First-principles data

At the r²SCAN+rVV10 shifted to the HSE06 gap level, triclinic Al1 Br3 Cl1 Cu1 [P1] shows an optical absorption edge at 1 μm⁻¹ (direct transitions only) of 4.42 eV, a calculated E_onset − Eg of 0.14 eV, an optical absorption edge at 10 μm⁻¹ (direct transitions only) of 5.60 eV, an α_direct at λ = 589 nm of 0.00 per μm and a photovoltaic efficiency limit of a 0.5 μm film from direct optical transitions of 0.0 %. According to r²SCAN shifted to the HSE06 gap, monoclinic Ba1 Ge1 O5 Sn1 [C2/c] has an optical absorption edge at 1 μm⁻¹ (direct transitions only) of 4.48 eV, a calculated E_onset − Eg of 0.42 eV, an optical absorption edge at 10 μm⁻¹ (direct transitions only) of 5.27 eV, an α_direct at λ = 589 nm of 0.00 per μm and a photovoltaic efficiency limit of a 0.5 μm film from direct optical transitions of 0.0 %. According to r²SCAN+rVV10 shifted to the HSE06 gap, rhombohedral Ba3 Mn1 S6 Th1 [R3̄c] has an optical absorption edge at 1 μm⁻¹ (direct transitions only) of 2.87 eV, a calculated E_onset − Eg of 0.12 eV, an optical absorption edge at 10 μm⁻¹ (direct transitions only) of 3.82 eV, an α_direct at λ = 589 nm of 0.00 per μm and a photovoltaic efficiency limit of a 0.5 μm film from direct optical transitions of 5.9 %. According to r²SCAN shifted to the HSE06 gap, monoclinic F5 Ra1 Yb1 [C2/c] has an optical absorption edge at 1 μm⁻¹ (direct transitions only) of 6.49 eV, a calculated E_onset − Eg of 0.03 eV, an optical absorption edge at 10 μm⁻¹ (direct transitions only) of 8.07 eV, an α_direct at λ = 589 nm of 0.00 per μm and a photovoltaic efficiency limit of a 0.5 μm film from direct optical transitions of 0.0 %. According to r²SCAN shifted to the HSE06 gap, InF3 [Pnma] has an optical absorption edge at 1 μm⁻¹ (direct transitions only) of 5.57 eV, a calculated E_onset − Eg of 0.05 eV, an optical absorption edge at 10 μm⁻¹ (direct transitions only) of 6.60 eV, an α_direct at λ = 589 nm of 0.00 per μm and a photovoltaic efficiency limit of a 0.5 μm film from direct optical transitions of 0.0 %. At the r²SCAN+rVV10 shifted to the HSE06 gap level, orthorhombic Ba1 Br6 Na4 [Cmcm] shows an optical absorption edge at 1 μm⁻¹ (direct transitions only) of 5.67 eV, a calculated E_onset − Eg of 0.21 eV, an optical absorption edge at 10 μm⁻¹ (direct transitions only) of 6.06 eV, an α_direct at λ = 589 nm of 0.00 per μm and a photovoltaic efficiency limit of a 0.5 μm film from direct optical transitions of 0.0 %. At the r²SCAN shifted to the HSE06 gap+SOC level, CsTlZnCl4 [P21/m] shows an optical absorption edge at 1 μm⁻¹ (direct transitions only) of 4.50 eV, a calculated E_onset − Eg of 0.06 eV, an optical absorption edge at 10 μm⁻¹ (direct transitions only) of 4.95 eV, an α_direct at λ = 589 nm of 0.00 per μm and a photovoltaic efficiency limit of a 0.5 μm film from direct optical transitions of 0.0 %. According to r²SCAN shifted to the HSE06 gap, orthorhombic K3 N3 Os1 [Cmcm] has an optical absorption edge at 1 μm⁻¹ (direct transitions only) of 3.97 eV, a calculated E_onset − Eg of 0.46 eV, an optical absorption edge at 10 μm⁻¹ (direct transitions only) of 4.64 eV, an α_direct at λ = 589 nm of 0.00 per μm and a photovoltaic efficiency limit of a 0.5 μm film from direct optical transitions of 0.3 %.